DFT results

Compound; System; Functional; Remark; Energy change on going from the flat-lying to the heaped or upright form [eV]
6-atom Zn cluster on Ru(0001) covered by a full monolayer of H in fcc hollow sites; prior to any reaction with the substrate; r2SCAN+rVV10; "this method missed its lab check; a larger cell may hold a lower, longer shape; rests on an intact structure that is metastable against reacting with the surface"; 0.28
Sb_3 on clean RuO2(110); prior to any reaction with the substrate; r2SCAN+rVV10; "this method missed its lab check; the slab's magnetism may be an artefact"; 1.25
Bi_3 on clean TaC(100); prior to any reaction with the substrate; r2SCAN+rVV10; this method missed its lab check; 1.47
Mo_5 on clean monoclinic WO3(001); prior to any reaction with the substrate; r2SCAN+rVV10; "this method missed its lab check; the flat form isn't level"; -1.24